Simulation summary

[r2SCAN+rVV10] triclinic C20H22F6S2Sb [#2]: 2p orbital population per C atom (occupied states) = 2.9, carbon 2p band centre (filled states only, valence band top at zero) = -4.85 eV, 5s orbital population per Sb atom (occupied states) = 0.6, antimony 5s band centre (filled states only, valence band top at zero) = -10.01 eV, 5p orbital population per Sb atom (occupied states) = 0.8, antimony 5p band centre (filled states only, valence band top at zero) = -6.90 eV